We ran LC-ωPBE-D3(BJ)/SMD//B3LYP-D4 with no outer waters on the aqueous conversion of [Ni(C4H4O6)(H2O)5] (octahedral, triplet, ligand bound by 1 carboxyl O, protonated at alcohol O ×2) to [Ni(C4H4O6)(H2O)3] (octahedral, triplet, ligand bound by 1 alcohol OH and 2 carboxyl O, protonated at alcohol O and coordinated alcohol O) (balanced by liquid water; ligand, in any protonation state: L-tartrate) (remark: not checked against measurements) and found that its standard Gibbs energy change at 25 °C is -16.8 kJ/mol. When the ligand transfer F* + CCl4 → Cl* + CFCl3, which hands Cl to a top Zn atom (originally bonded to 4 F and 1 O) on fluorinated (10-10)-oriented wurtzite ZnO, fluorine areal density 11.9×10¹⁴ cm⁻² (1.34 nm² supercell) is calculated with transition-state theory on HSE06-D3(BJ)//r2SCAN+rVV10 (remark: r2SCAN+rVV10 missed its lab check on barriers; a higher saddle may lie on the way; the surface is metastable, as it has a lower form), the log10 of the rate of crossing the barrier in s⁻¹ (from the gas at 1 Torr, per free site, 150 °C) is -2.9, the log10 of the rate of crossing the barrier in s⁻¹ (from the gas at 1 Torr, per free site, 250 °C) is -1.9, the log10 of the rate of crossing the barrier in s⁻¹ (from the gas at 1 Torr, per free site, 350 °C) is -1.3, the log10 of the rate constant of crossing the barrier in s⁻¹ (from the adsorbed state, 150 °C) is 3.0, the log10 of the rate constant of crossing the barrier in s⁻¹ (from the adsorbed state, 250 °C) is 4.8 and the log10 of the rate constant of crossing the barrier in s⁻¹ (from the adsorbed state, 350 °C) is 6.0. When hcp Ru(11-20) with one surface Ru vacancy per cell (lateral cell area of 80 Å²) is calculated with LAK + Boltzmann transport (remark: the same calculation in r2SCAN missed its lab check), the diffuseness 1 - p of electron scattering (share of drift momentum lost, 0 if specular) is 0.823, the added resistivity times thickness per surface of a thick film (averaged over current directions) is 6.32 μΩ cm nm, the added resistivity times thickness per surface of a thick film (current along [0001]) is 3.57 μΩ cm nm, the added resistivity times thickness per surface of a thick film (current along [1-100]) is 9.07 μΩ cm nm, the diffuse-scattering cross-section per defect is 14.2 Å² and the rise in resistivity times thickness over the clean surface's, scaled to one defect per nm² is 1.09 μΩ cm nm. When the aqueous cleavage of the Ga-O bond of Ga(OH)2(H2O)-OGa(OH)2(H2O) (a cluster model of Ga2O3) by HO2⁻ (keeping its O-O bond) (3 further explicit waters, etchant at 1 mol/L, a path on which the metal first binds the new group) is calculated with LC-ωPBE-D3(BJ)/SMD//B3LYP-D4 (remark: this method missed its lab check; the change with temperature is unreliable; the metal has fewer neighbors than in many solids, so may react far more easily than its film; the metal may hold too few waters; ωB97M-V's barriers on metals are below measured ones; forms with a further bridge, which can be much lower, were left out), the log10 of the Eyring rate per bond in s⁻¹ (80 °C, 1 mol/L of etchant) is 5.9.